Simulation summary

1. hydroxylated bixbyite In2O3(111), OH_br density = 3.4 nm⁻² (br = bridging), reaction O-H* + Ga(NMe2)3 → O-Ga(NMe2)2* + HNMe2 (first ligand exchange), 1.78 nm² surface cell: r²SCAN+rVV10 (remark: the path is probably at a poor site) length of the new Ga-O bond in the product 1.87 Å
2. α-cristobalite SiO2(101) surface with a single-silanol density of 4.9 nm⁻², reaction O-GaEt2* + OH → O-GaEt(OH)* + Et (ligand's substitution by a radical; following O-H* + GaEt3 → O-GaEt2* + C2H6; the grafted Ga is bonded to one O and one OH of the surface), 1.63 nm² surface cell: r²SCAN+rVV10 length of the new Ga-O bond in the product 1.83 Å